Computed values

At the r²SCAN level, V_O in a monoclinic-HfO2(010) stack between Mo(110) electrodes (in m-HfO2, 9.1 Å from the outermost atomic plane of the electrode at interface 2, coordinated by 4 Hf, 9.4×10¹³ cm⁻²) (remark: one site in one model) shows a charge state at the electrode's Fermi level of 0.00 e, a number of Bader electrons that the electrode gains from the defect of 0.00 and a shortest distance across the vacancy, Hf-Hf of 3.36 Å.

According to LAK, the Al_Hf substitution in amorphous HfO2 and amorphous SiO2 stacked between TiN(001) electrodes with 1.7 more O atoms per nm² (5.8 Å from the electrode's outer plane at interface 1 (with the amorphous HfO2), in the amorphous HfO2, at a site bonded to 7 O, 8.6×10¹³ per cm²) (remark: one site in one model; the charge is unsure) has a charge state at the electrode's Fermi level of -1 e.

At the HSE06 level, V_O defect in a stack of m-HfO2(010) sandwiched between TiN(001) electrodes, with added O at an areal density of 7.5 nm⁻² (in m-HfO2, 7.1 Å from the outermost atomic plane of the electrode at interface 1, coordinated by 4 Hf, 9.4×10¹³ cm⁻²) (remark: one site in one model; only metastable here; another charge is nearly as low) shows a charge state at the electrode's Fermi level of 2 e, a number of Bader electrons that the electrode gains from the defect of 0.74 and a shortest distance across the vacancy, Hf-Hf of 3.68 Å.